Calculated properties

Calculations on a surface Hf atom (bonded to 4 O and 2 F, and to O of the adsorbate; 0.9 Å below the adsorbate-free surface's top heavy atom) beside intact adsorbed MoO2Cl2 on fluorinated (001) surface of monoclinic HfO$_{2}$ with a bridging F coverage of 7.6 nm⁻² (adsorption density 0.95 nm⁻²) with r2SCAN ΔSCF on r2SCAN+rVV10 geometries (remark: its lab check passed, but had no case like this; one of several forms of this termination; the surface is metastable, as it has a lower form; partly dissociated, with a bond stretched by over 18%; less sure for a transition metal in a compound) yield a Hf 4f7/2 binding energy shift relative to the substrate peak of 0.09 eV, a Hf 4f7/2 initial-state shift vs. the substrate line of -0.14 eV and a Hf 4f7/2 core-level shift from the substrate line (final-state part only) of 0.23 eV. With PBEsol ΔSCF on r2SCAN+rVV10 geometries, we obtain for a Hf atom (in Cl3H3HfO4Ta; bonded to 2 O and 3 Cl, and to O of the surface) of the adsorbed product of the step Ta-O-H* + HfCl4 → Ta-O-HfCl3* + HCl (earlier: TaCl5 binds at O-H and loses Cl as HCl, then H2O replaces the grafted group's Cl with OH, releasing HCl (four times)) on α-cristobalite SiO$_{2}$(101) surface with 4.9 single silanol groups per nm² (adsorption density 0.61 nm⁻²) (remark: not checked against measurements; the product may have lower forms; less sure for a transition metal in a compound) a Hf 4f7/2 binding energy shift relative to Hf bonded to 4 Cl in gas-phase HfCl$_{4}$ of -1.43 eV.